Calculated properties

- K3MnFeS4 [P212121]: r2SCAN+rVV10 total magnetic moment per atom 0.00 μB per atom
- galena (PbS) [Fm-3m]: HSEsol total magnetic moment per atom 0.00 μB per atom